First-principles data

Within HSE06, CdReO4Cl (space group C2/m) is found to have a calculated energy gap of 4.35 eV.